Simulation summary

gaseous InF(NMe2)2
functional: ωB97M-V//r²SCAN+rVV10
remark: only r2SCAN+rVV10 has a lab check's verdict
dimerisation energy (per dimer, negative if bound): -2.42 eV